amorphous InGaZnO4 of low density (5.53 g/cm³), Zn atom (bonded to 4 O at 1.97 to 2.05 Å), defect-free, quenched sample 3 by LAK on r²SCAN geometries (remark: such values missed their lab check; a learned potential made the glass) => quadrupole coupling C_Q of ⁶⁷Zn 23.6 MHz